Simulation summary

[the Bethe-Salpeter equation (on r2SCAN's bands)] Pb2SnO4 (P42/mbc): lowest singlet exciton binding energy from the Bethe–Salpeter equation = 0.215 eV, splitting between the lowest singlet and the first non-dark singlet = 0.000 meV
[the Bethe-Salpeter equation (on r2SCAN's bands)] lithium niobite (LiNbO2), gap: HSE06: lowest singlet exciton binding energy from the Bethe–Salpeter equation = 0.181 eV, first bright exciton energy above S_1 = 0.000 meV, splitting between the lowest singlet and the first non-dark singlet = 0.000 meV, total oscillator strength of the lowest bright exciton = 1.98 per nm³, f_osc (first bright exciton, optimal polarization) = 3.0 per nm³, exciton singlet–triplet splitting = 57.4 meV
[the Bethe-Salpeter equation (on r2SCAN's bands)] Cs6Ta5NbBrF35 (P1), gap: HSE06: lowest singlet exciton binding energy from the Bethe–Salpeter equation = 2.654 eV, exciton singlet–triplet splitting = 268.0 meV
[the Bethe-Salpeter equation (on r2SCAN's bands)] As2S9 (R32), gap: G0W0: lowest singlet exciton binding energy from the Bethe–Salpeter equation = 0.926 eV, first bright exciton energy above S_1 = 0.000 meV, splitting between the lowest singlet and the first non-dark singlet = 0.000 meV, total oscillator strength of the lowest bright exciton = 0.49 per nm³, f_osc (first bright exciton, optimal polarization) = 0.7 per nm³, exciton singlet–triplet splitting = 460.5 meV
[the Bethe-Salpeter equation (on r2SCAN's bands)] Li3VO4 (Pmn21), gap: G0W0: lowest singlet exciton binding energy from the Bethe–Salpeter equation = 2.835 eV, first bright exciton energy above S_1 = 328 meV, splitting between the lowest singlet and the first non-dark singlet = 319 meV, total oscillator strength of the lowest bright exciton = 0.24 per nm³, f_osc (first bright exciton, optimal polarization) = 0.7 per nm³, exciton singlet–triplet splitting = 363.0 meV
[the Bethe-Salpeter equation (on r2SCAN's bands)] Ba23AgW7TcO48 (F-43m): lowest singlet exciton binding energy from the Bethe–Salpeter equation = 0.625 eV, exciton singlet–triplet splitting = 461.3 meV
[the Bethe-Salpeter equation (on r2SCAN's bands)] Sr4Ca6(O2)(PO4)6 (P-3), gap: HSE06: lowest singlet exciton binding energy from the Bethe–Salpeter equation = 2.684 eV, splitting between the lowest singlet and the first non-dark singlet = 0.000 meV, exciton singlet–triplet splitting = 860.7 meV
[the Bethe-Salpeter equation (on r2SCAN's bands)] PbGe12Si11O48 (C2), gap: G0W0: lowest singlet exciton binding energy from the Bethe–Salpeter equation = 2.082 eV, exciton singlet–triplet splitting = 475.7 meV